First-principles data

## Mg2Rh in I4/mcm
DFT-r2SCAN results
phonon-limited in-plane resistivity ρab at 300 K: 5.351 μΩ-cm
c-axis ρe-ph at 300 K: 11.19 μΩ-cm
total EPC strength λ: 0.203
electron mean free path λ (300 K): 19.24 nm